TiRh3 [Pm-3m]
functional: r²SCAN
ratio of the two largest principal plasma energies (smaller/larger): 1
planar-surface αs: 33 %
visible light transmittance of a film 10 nm thick: 9 %
localised surface plasmon Q factor (−ε1/ε2) for 633 nm light: 0.04
R at 633 nm: 66 %
polarised reflectance contrast ΔR at 633 nm: 0 points

CaNi4O6 [Cmcm]
functional: r2SCAN+rVV10
remark: only rough, in a semimetal
ratio of the two largest principal plasma energies (smaller/larger): 0.75

CuAu2AsSe4 [I-4]
functional: r²SCAN
ratio of the two largest principal plasma energies (smaller/larger): 1
planar-surface αs: 62 %
visible light transmittance of a film 10 nm thick: 35 %
localised surface plasmon Q factor (−ε1/ε2) for 633 nm light: 0.00
R at 633 nm: 35 %
polarised reflectance contrast ΔR at 633 nm: 6 points

CuAg7 [P4/mmm]
functional: r²SCAN
ratio of the two largest principal plasma energies (smaller/larger): 1
planar-surface αs: 10 %
localised surface plasmon Q factor (−ε1/ε2) for 1064 nm light: 10.18
R at 1064 nm: 98 %
polarised reflectance contrast ΔR at 1064 nm: 0 points

Th7Te12 [P-6]
functional: r2SCAN+rVV10
ratio of the two largest principal plasma energies (smaller/larger): 0.41
planar-surface αs: 64 %
visible light transmittance of a film 200 nm thick: 1 %
localised surface plasmon Q factor (−ε1/ε2) for 555 nm light: 0.00
R at 555 nm: 36 %
polarised reflectance contrast ΔR at 555 nm: 0 points

Ca3Cu6Zn2 [Im-3m]
functional: r²SCAN
ratio of the two largest principal plasma energies (smaller/larger): 1
planar-surface αs: 29 %
visible light transmittance of a film 200 nm thick: 0.00 %
localised surface plasmon Q factor (−ε1/ε2) for 555 nm light: 0.92
R at 555 nm: 63 %
polarised reflectance contrast ΔR at 555 nm: 0 points

Zr3TlS [Cmcm]
functional: r²SCAN
ratio of the two largest principal plasma energies (smaller/larger): 0.65
planar-surface αs: 46 %
visible light transmittance of a film 10 nm thick: 26 %
localised surface plasmon Q factor (−ε1/ε2) for 633 nm light: 0.00
R at 633 nm: 52 %
polarised reflectance contrast ΔR at 633 nm: 3 points

Sc11Ge10 [I4/mmm]
functional: r²SCAN
ratio of the two largest principal plasma energies (smaller/larger): 1
planar-surface αs: 48 %
visible light transmittance of a film 10 nm thick: 22 %
localised surface plasmon Q factor (−ε1/ε2) for 633 nm light: 0.00
R at 633 nm: 50 %
polarised reflectance contrast ΔR at 633 nm: 9 points

BiSb2Te3 [P-3m1]
functional: r2SCAN+D4
remark: only rough, in a semimetal
ratio of the two largest principal plasma energies (smaller/larger): 1

W3B [Cmcm]
functional: r²SCAN
ratio of the two largest principal plasma energies (smaller/larger): 0.76
planar-surface αs: 40 %
visible light transmittance of a film 10 nm thick: 16 %
localised surface plasmon Q factor (−ε1/ε2) for 633 nm light: 0.00
R at 633 nm: 57 %
polarised reflectance contrast ΔR at 633 nm: 6 points

PaPt2Al [Fm-3m]
functional: r²SCAN
ratio of the two largest principal plasma energies (smaller/larger): 1
planar-surface αs: 38 %
visible light transmittance of a film 200 nm thick: 0.00 %
localised surface plasmon Q factor (−ε1/ε2) for 555 nm light: 0.17
R at 555 nm: 52 %
polarised reflectance contrast ΔR at 555 nm: 0 points

YNi3Si2 [P6/mmm]
functional: r²SCAN
ratio of the two largest principal plasma energies (smaller/larger): 0.59
planar-surface αs: 47 %
visible light transmittance of a film 10 nm thick: 36 %
localised surface plasmon Q factor (−ε1/ε2) for 633 nm light: 0.00
R at 633 nm: 43 %
polarised reflectance contrast ΔR at 633 nm: 8 points

Y3Th [P63/mmc]
functional: r²SCAN
ratio of the two largest principal plasma energies (smaller/larger): 0.80
planar-surface αs: 37 %
visible light transmittance of a film 10 nm thick: 21 %
localised surface plasmon Q factor (−ε1/ε2) for 555 nm light: 0.32
R at 555 nm: 61 %
polarised reflectance contrast ΔR at 555 nm: 1 points

Hg2Ge2As3P [C2]
functional: r2SCAN+rVV10
remark: only rough, in a semimetal
ratio of the two largest principal plasma energies (smaller/larger): 0.63

IrGa2 [Fddd]
functional: r2SCAN+rVV10
ratio of the two largest principal plasma energies (smaller/larger): 0.88
planar-surface αs: 38 %
visible light transmittance of a film 10 nm thick: 43 %
localised surface plasmon Q factor (−ε1/ε2) for 633 nm light: 0.58
R at 633 nm: 56 %
polarised reflectance contrast ΔR at 633 nm: 23 points

CaSb2 [C2/m]
functional: r2SCAN+rVV10
ratio of the two largest principal plasma energies (smaller/larger): 0.72
planar-surface αs: 47 %
visible light transmittance of a film 200 nm thick: 0.00 %
localised surface plasmon Q factor (−ε1/ε2) for 555 nm light: 0.20
R at 555 nm: 50 %
polarised reflectance contrast ΔR at 555 nm: 48 points